Calculated properties

1. CaBa3Br8 [P-43m, cubic]: r2SCAN net spin moment 0.00 μB per atom
2. LaN2 [I4/mmm, tetragonal]: r2SCAN formation energy -0.96 eV/atom